Computed values

Na2CuV2O4F6·2H2O in P21/c
functional: r²SCAN
DOS effective mass md* of the conduction band: 15 mₑ
effective density of states in the conduction band at 300 K: 1.5e+21 per cm³
energy distance to the next-lowest conduction band with the same spin orientation: 0.00 eV
energy separation to the opposite-spin conduction band minimum: 0.90 eV
hole effective mass mp*: 16 mₑ
DOS effective mass m*_DOS (holes): 9.9 mₑ

rhodium indium antimonide Rh₄InSb₃ in Pm
functional: r²SCAN
heat of formation: -0.54 eV atom⁻¹